Computed values

otherwise passivated Si(001)-(2×1):H surface, reaction F* + H* → HF(g) (recombinative desorption) at the two atoms of one dimer (Si-F and Si-H), lateral cell size 2.36 nm²
functional: transition-state theory on rev-vdW-DF2//r2SCAN+rVV10
remark: r2SCAN+rVV10 missed its lab check on barriers; the products lie above the transition state; the saddle may be that of another motion
lg(k/s⁻¹) for passage through the transition state at 400 °C: -6.2
lg(k/s⁻¹) for passage through the transition state at 600 °C: -1.5
lg(k/s⁻¹) for passage through the transition state at 800 °C: 1.4
lg(k/s⁻¹) for passage through the transition state at 1000 °C: 3.5

the gas-phase ion-pair formation e⁻ + AsH(NH2) → AsH⁺ + NH2⁻ + e⁻
functional: B2GP-PLYP-D3(BJ)//ωB97X-D3(BJ)
remark: not checked against measurements
0 K thermochemical limit for the reaction: 11.55 eV

reaction Ni(Me-amd)* → Ni* + Me-amd* on Ni(111), Me-amd: N,N'-dimethylacetamidinate
functional: harmonic transition-state theory on rev-vdW-DF2
remark: this method missed its lab check on barriers
log₁₀ of the forward rate constant k_f (s⁻¹) at 200 °C: 8.8
log₁₀ of the forward rate constant k_f (s⁻¹) at 300 °C: 9.5
log₁₀ of the forward rate constant k_f (s⁻¹) at 400 °C: 10.0
log10 of the site-normalized backward rate constant in s⁻¹ at unit coverages, 300 °C: 10.7

H2 adsorbed on Ru(10-15) with an O precoverage of 11.8 nm⁻², lateral cell area: 1.35 nm²
functional: r2SCAN+rVV10//rev-vdW-DF2
remark: the same calculation in rev-vdW-DF2 missed its lab check on clean surfaces; it may split as it lands; the search may have missed a lower arrangement of the layer
E_ads − E_ads(clean surface), positive if weaker: 0.21 eV

In-doped layered hexagonal AlN (16.7% of cation sites, layers held flat), epitaxial constraint: wurtzite-phase (0001), biaxial strain +3%, single quasirandom configuration, Al40In8N48
functional: r2SCAN meta-GGA
remark: not checked against measurements
lattice constant a: 3.272 Å
cell length c: 4.478 Å

a 5-layer stack of BN in Ab Bc Ca Ac Ca stacking, sites lettered from the bottom, anions in capitals
functional: r2SCAN+rVV10
in-plane lattice parameter a constrained to the monolayer value: 2.498 Å

CH2NH adsorbed on Mo(321)
functional: detailed balance with unit sticking on rev-vdW-DF2
remark: this method missed its lab check on binding energies
log10(k_d/s⁻¹) for desorption at 200 °C: -10.7
log10(k_d/s⁻¹) for desorption at 300 °C: -5.7
log10(k_d/s⁻¹) for desorption at 400 °C: -2.3

Si4O5N2/Si(001), Si dangling bond (backed by three Si, a model of the Pb1 centre) near the interface, 1.0 Å into the Si from interface 2, total charge +1, reaction: Si-H + H in a bond of the channel → bare Si + H2
functional: HISS + transition-state theory with a kT/h prefactor
remark: one path at one site in one model; the H2 is bound to the site; the same calculation in HSE06 missed its lab check
log10(k_rev/s⁻¹) with zero-point energy correction at 125 °C: 6.4
log10(k_rev/s⁻¹) with zero-point energy correction at 400 °C: 9.3

isolated neutral Sr–Rh atom pair, head-on approach along the lowest potential curve found, at the stated c.m. energy
functional: scalar-relativistic ωB97M-V
remark: not checked against measurements
apsis of the collision at 1000 eV: 0.665 Å
apsis of the collision at 3000 eV: 0.4721 Å

*CH2CHCCH → *CHCHCCH + *H over Ir(211)
functional: RPBE//rev-vdW-DF2
remark: not checked against measurements
ΔE of reaction with adsorbates at infinite separation: -0.05 eV

gas-phase reaction CrO2(NEt2)2 → CrO2(NEt2) + NEt2
functional: ωB97M-V//PBE0-D3(BJ)
remark: not checked against measurements; unsure, as CCSD(T) disagrees
BDE at 298 K: 208.0 kJ mol⁻¹
ΔG_r at 298 K and 1 bar: 144 kJ mol⁻¹
ΔG_r at 500 K and 1 bar: 100 kJ mol⁻¹
ΔG_r at 700 K and 1 bar: 56 kJ mol⁻¹

a-SiO2 with OH coverage of 4.1 nm⁻², B atom (bonded to 3 O of the surface) of the adsorbed product of the step O-H* + (O)2BCl* → (O)3B* + HCl (earlier: BCl3 binds at O-H and loses Cl as HCl, then the grafted group loses Cl as HCl to another O-H), at a coverage of 0.69/nm²
functional: PBEsol ΔSCF on r2SCAN+rVV10 geometries
remark: not checked against measurements; one small patch, and a learned potential made the glass; the surface is metastable, as it has a lower form; the product may have lower forms
B 1s CLS relative to B coordinated to 3 Cl in an isolated BCl3 molecule: -0.99 eV

Ia-3 phase of In2O3 in which fluorine substitutes for 4.17% of the oxygen atoms (1.9×10²¹ dopants per cm³), regularly spaced neutral dopants, constrained to the pristine r2SCAN cell, no SO coupling
functional: r2SCAN meta-GGA
remark: the same calculation in HSE06 missed its lab check
Fermi energy E_F above the valence-band maximum (VBM): 3.249 eV
absorption-edge blueshift: 1.626 eV
electron conductivity effective mass: 0.465 mₑ
bare plasma energy: 2.38 eV

RP-structured Sr2ZrO4, Pbca, epitaxial (001) film, biaxial strain -2%, axes a ≤ b referred to the ideal Ruddlesden-Popper cell
functional: PBEsol on r2SCAN+rVV10 geometries
remark: not checked against measurements
average Born effective charge of Sr along the a axis: 2.35 e
mean Born effective charge Z*_bb of Sr: 2.35 e
⟨Z*_cc⟩ of Sr: 2.70 e
average Born effective charge of Zr along the a axis: 5.85 e
mean Born effective charge Z*_bb of Zr: 5.85 e
⟨Z*_cc⟩ of Zr: 4.92 e

monoclinic HfO2, Si(Hf) defect, q = -2, defect density 1×10²⁰ cm⁻³, without phonon-carrier scattering, orientational average
functional: PBEsol (partly with r2SCAN force constants) + T-matrix and Boltzmann transport
remark: the same calculation in r2SCAN missed its lab check on dopants that give free carriers; the defect's scattering is probably a little low; the host's anharmonic force constants fit less well than usual
phonon heat conductivity at a temperature of 200 K: 16.0 W/(m K)
phonon heat conductivity at a temperature of 400 K: 8.29 W/(m K)
phonon heat conductivity at a temperature of 600 K: 5.79 W/(m K)

bare AlN(10-10), band of the umbrella of CH3 bonded to Si (mixed with the umbrella of CH3 bonded to Al and Si; 2 modes per cell) at the reacting site after the step SiMe3(NMe2) → SiMe3* + NMe2*, 0.9 nm² cell
functional: GGA-PBEsol
remark: the product may have lower forms
intensity-weighted centroid of the harmonic frequencies: 1200 cm^-1

Ru_Pd substitutional impurity in unsupported 2D penta-PdSe2
functional: r2SCAN+rVV10
remark: such values missed their lab check
charge-state transition level (0/+1) referenced to the VBM: -0.29 eV
charge-state transition level (0/+1) under the CBM: 1.90 eV
(+1/0) charge transition level relative to the vacuum level: -5.91 eV
charge-state transition level (-1/0) referenced to the VBM: 1.17 eV
charge-state transition level (-1/0) under the CBM: 0.44 eV
(0/-1) charge transition level relative to the vacuum level: -4.44 eV

a free-standing (100) film of 4 cation layers cut from polar orthorhombic (Pca21) ZrO2, polar axis c, bare
functional: one-shot HSE06 on r2SCAN+rVV10 orbitals and geometries
remark: not checked against measurements; it may have no barrier to the lower form; only metastable
surface energy per unit area (mean of both faces): 1.75 J/m2
total energy relative to the bulk m-phase (P21/c): 767.2 meV per cation

an isolated pair of neutral Ar and Tc atoms, lowest electronic state found, relative to the separate atoms
functional: scalar-relativistic r2SCAN
remark: not checked against measurements; r2SCAN's free Tc atom has a configuration that isn't the lowest in CCSD(T)
potential energy of interaction with the atoms 1.5 Å apart: 15.71 eV
potential energy of interaction with the atoms 1.6 Å apart: 10.67 eV
potential energy of interaction with the atoms 1.8 Å apart: 5.107 eV
potential energy of interaction with the atoms 2 Å apart: 2.647 eV
potential energy of interaction with the atoms 2.2 Å apart: 1.259 eV
potential energy of interaction with the atoms 2.4 Å apart: 0.612 eV

amorphous TiO2 with 4.1×10¹⁴ OH/cm², reaction O-H* + Hf(NMe2)4 → O-Hf(NMe2)3* + HNMe2 (Hf(NMe2)4 = tetrakis(dimethylamido)hafnium) at a full inhibitor layer of acetic acid (bound by AcOH + OH* → C2H3O2* + H2O; 4.1 per nm²), less one molecule per cell,, slab cell with a surface area of 1.46 nm²
functional: HSE06-D3(BJ)//r2SCAN+rVV10
remark: not checked against measurements; from a constrained structure, not a true saddle; one patch of a glass that a learned potential made
TS energy relative to separated reactants: -1.34 eV
E_TS(inhibited) − E_TS(uninhibited), each at its best site: 0.99 eV

single interstitial Co atom in a-SiOCN:H with 11% H, total charge 0, sample mean over the set of cells
functional: r2SCAN meta-GGA
remark: not checked against measurements; the glass is a bond-switching model; a lower path may be missing
ΔE‡ for 10 Å migration from the lowest-energy site: 2.42 eV

benzene adsorbed on 4H-SiC(0001), with one OH on each top Si atom, intact molecule, surface coverage 1.02 nm^-2
functional: r2SCAN+rVV10
remark: an idealized termination
Bader net charge on the adsorbed molecule or its fragments: 0.04 e
vacuum level shift ΔE_vac due to adsorption: -0.09 eV

isolated neutral Ca–Kr atom pair, head-on approach along the lowest potential curve found, at the stated c.m. energy
functional: scalar-relativistic ωB97M-V
remark: not checked against measurements
apsis of the collision at 1 eV: 2.524 Å
apsis of the collision at 3 eV: 2.148 Å
apsis of the collision at 10 eV: 1.782 Å
apsis of the collision at 30 eV: 1.449 Å
apsis of the collision at 100 eV: 1.091 Å
apsis of the collision at 300 eV: 0.808 Å

transition-state structure for C diffusing into NbSi2(10-12) (Si termination), C coverage 1.0 atoms/nm², between the most stable surface site and the most stable subsurface site up to 2.15 Å deep
functional: rev-vdW-DF2
C vibrational frequency (lower of two transverse modes, frozen lattice): 400 cm^-1
upper transverse-mode frequency of carbon in the rigid-lattice approximation: 891 cm^-1